Crystal & Symmetry & Theory & Result \\
\hline
Ba2EuAlO5 & P2_1 & r²SCAN shifted to the HSE06 gap & refractive index at 589 nm (at 52° from a) 1.77; refractive index at 589 nm (at 25° from c) 1.90; refractive index at 589 nm (along b) 1.93 \\
C14H18F6N2O2 & P-1 & HSE06 & computed band gap 5.63 eV \\
Sr3Ir2Sb4 & C2/m & r²SCAN+rVV10 & interband ε2 (3 eV) 9.5; interband ε2 (5 eV) 7.0 \\
Ra2InO3F & P4/nmm & r2SCAN & hole mass (in the ab plane) 0.65 m_e \\
KZnScCl$_{6}$ & P$\bar{3}$1c & r²SCAN+rVV10 shifted to the HSE06 gap & refractive index at long wavelengths 1.73; electronic permittivity 2.98; refractive index at 589 nm 1.76; birefringence at long wavelengths 0.025; birefringence at 589 nm 0.029; Abbe number 35 \\
TcIr & P-6m2 & r2SCAN & colour CIELAB (L*) 87; colour CIELAB (a*) -3; colour CIELAB (b*) 1; colour CIELAB (C*) 3 \\
ScSiTe$_{3}$ & P$\bar{3}$1m & GW (G0W0 from r²SCAN) & computed least direct gap 2.02 eV; quasiparticle weight at valence top 0.77; quasiparticle weight at conduction bottom 0.74; computed band gap with spin-orbit coupling 1.37 eV; computed least direct gap with spin-orbit coupling 1.86 eV \\
InCrSe3 & Pnma & r²SCAN+rVV10 shifted to the HSE06 gap & computed onset above band gap 0.28 eV; onset of direct absorption at 10 per μm 2.41 eV; direct absorption at 589 nm 2.0 per μm; efficiency of an ideal solar cell 0.5 μm thick by direct absorption 18.7 % \\